First-principles data

r²SCAN gives the C-C pair (C<sub>i</sub>–C<sub>i</sub>) in silicon (Si) (charge -1, C2h symmetry, local vibrational mode: the 2nd highest of 5, shared by the defect's C and C) an angle of the motion from a ⟨111⟩ direction (for the defect's C with the longer distance to its nearest Si) of 15 degrees.
r²SCAN gives the C-C pair (C<sub>i</sub>–C<sub>i</sub>) in cubic carbon (C) (No. 227) (charge +1, C2h symmetry, local vibrational mode: the 2nd highest of 5 found about its light atoms, shared by the defect's C and C) (remark: the defect has a further local mode, which wasn't calculated) a vibration angle from a ⟨111⟩ direction for the other defect C atom of 4 °.